DFT results

Compound	Space group	Case	Functional	Remark	Result	experiment
Ge2Sn3ZnO6	P4mm	at 1 GPa	DD-PBE0	-	calculated energy band gap 1.27 eV	-
ordered Ta0.5Nb0.5Zn3	P4/mmm	-	r2SCAN-L	doubtful: it includes the strain energy of another functional's geometry	ΔHf -0.12 eV atom⁻¹	-
Ni2SiO4	Fd-3m	-	r²SCAN	-	ΔHf -1.99 eV atom⁻¹	formation enthalpy = -328 kcal/mol (spinel, 298 K)
tin tantalum molybdenum sulfide (SnTaMoS6)	P3m1	-	r²SCAN	-	calculated energy band gap 0.00 eV	-
Sn2CrTe2F2	P-4m2	-	r²SCAN	not the ground state	net magnetic moment μ 0.00 μ_B/atom	-
ordered CuIn0.5Al0.5SSe	P1	at 6 GPa	PBEsol+D3(BJ)	-	calculated energy band gap 0.80 eV	-
Os4FeGa5	P4/mmm	+0.8% biaxial strain in the (110) plane	PBEsol+DMFT	-	largest long-lived d-shell local moment in the paramagnetic state 0.965 μ_B; largest instantaneous d-shell magnetic moment 1.946 μ_B; quasiparticle mass enhancement 1/Z 1.438	-
Zr4Ni4LiAg intermetallic	P4/m	-	r²SCAN	-	cell volume per atom 16.6 Å3/atom	-
Au5AsS4	P-1	-	r²SCAN	-	ΔHf 0.02 eV atom⁻¹	-
ordered Ba1.5Ca0.5RhO4	P-3m1	-	r²SCAN	-	cell volume per atom 16.5 Å3/atom	-
yttrium indium aluminum antimonide (YIn2AlSb4)	I4/mmm	-	r²SCAN	-	electronic DOS in a window of about ±0.2 eV centered on the Fermi energy 0.492 states/eV per atom	-
Pt3SSe3Te2	Cm	-1% biaxial strain in the (001) plane	GGA-PBEsol	-	electronic DOS in a window of about ±0.2 eV centered on the Fermi energy 0.311 states/eV per atom; strain energy per atom 2.434 meV/atom; direction-averaged in-plane stress σip (positive for tension) -1.843 GPa	-
AgSO3	P21/m	-	HSE06	-	me* 1.30 m₀	-
Al3GaS4F4	P3m1	-	r2SCAN+D3(BJ)	-	me* 0.37 m₀	-
ordered Ca2Sn0.75Ge0.25P2	P1	-	HSE06	-	calculated energy band gap 1.03 eV	-
Li3AsO4	P-43n	+3% biaxial strain in the (001) plane, other dimensions held	HSE06	-	calculated energy band gap 5.82 eV	-
silver zinc aluminum selenide (AgZnAlSe3)	Cc	-	r²SCAN	-	ΔHf -0.76 eV atom⁻¹	-
V5Ge	Cmmm	+1.5% biaxial strain in the (100) plane	LDA	-	electronic DOS in a window of about ±0.2 eV centered on the Fermi energy 1.004 states/eV per atom	-
CuAs2PtO6	R3	-	r2SCAN-L	-	electronic DOS in a window of about ±0.2 eV centered on the Fermi energy 0.370 states/eV per atom; spin polarisation near the Fermi level -94.36 %; maximum local spin moment 0.570 μ_B	-
ordered NaAuSe0.5S2.5	C2	-	r²SCAN	-	ΔHf -0.44 eV atom⁻¹	-
Ti2Ru2CoCuAl2	I-4	-	SOGGA	-	electronic DOS in a window of about ±0.4 eV centered on the Fermi energy 0.459 states/eV per atom; energy difference ΔE with respect to the P-4m2 arrangement having 100% dissimilar-atom pairs -18.82 meV/atom	-
Ag3VSSe3	R3m	-	TASK	doubtful	me* 3.39 m₀	-
Sc2Si4O11	P-1	-	GW (G₀W₀@HSE06)	-	calculated minimum direct band gap 7.700 eV	-
CoSn2	I4/mcm	-	r2SCAN+rVV10	-	electronic DOS in a window of about ±0.2 eV centered on the Fermi energy 0.453 states/eV per atom	-
TiFe4In intermetallic	F-43m	+0.8% biaxial strain in the (111) plane	MACE-MPA-0 (machine-learned potential)	-	cell volume per atom 13.8 Å3/atom	-
RuCo2PdNi4 intermetallic	P-4m2	-	SevenNet-l3i5 (machine-learned potential)	-	C44 119.5 GPa; ν_VRH 0.324; longitudinal sound velocity vl (polycrystalline) 5.805 km/s; shear sound speed (polycrystalline) 2.960 km/s; Debye temperature from elastic constants 433.4 K	-
potassium uranium copper sulfide (KUCuS3)	Cmcm	+1% uniaxial strain along [001]	r²SCAN	-	net magnetic moment μ 0.33 μ_B/atom	-
MnAl intermetallic	Pm-3m	+1.5% uniaxial strain along [111], other dimensions held	CHGNet 0.3.0 (machine-learned potential)	-	strain energy per atom 1.606 meV/atom; uniaxial stress (tension positive) 2.280 GPa	-
MgTiRh4Zn2 intermetallic	P4/mmm	+3.6% shear strain between [100] and [001]	GGA-PBEsol	-	electronic DOS in a window of about ±0.2 eV centered on the Fermi energy 0.380 states/eV per atom; strain energy per atom 5.741 meV/atom; shear stress 3.713 GPa	-
ordered Mg0.25Zn0.75Se0.5Te0.5	P3m1	-	r²SCAN	-	ΔHf -0.77 eV atom⁻¹	-
Co2Cu3Pt3 intermetallic	Pm	-	PBEsol+DMFT	-	largest long-lived d-shell local moment in the paramagnetic state 1.580 μ_B; largest instantaneous d-shell magnetic moment 1.864 μ_B; quasiparticle mass enhancement 1/Z 4.145	-
lead mercury telluride (PbHgTe2)	C2/m	-2.4% biaxial strain in the (010) plane, other dimensions held	r²SCAN	-	electronic DOS in a window of about ±0.4 eV centered on the Fermi energy 0.281 states/eV per atom; strain energy per atom 13.02 meV/atom; direction-averaged in-plane stress σip (positive for tension) -2.871 GPa	-